* gas-phase DEA channel BCl(OH)$_2$ + e⁻ → BCl(OH) + OH⁻: B2GP-PLYP-D3(BJ)//ωB97X-D3(BJ) (remark: not checked against measurements) thermodynamic threshold (T = 0 K) 4.49 eV
* the gas-phase dissociative electron attachment e⁻ + Ir(CO)(PH3) → Ir(CO)⁻ + PH3: B2GP-PLYP-D3(BJ)//ωB97X-D3(BJ) (remark: not checked against measurements; includes a large, rough spin-orbit shift) thermodynamic threshold (T = 0 K) 0.42 eV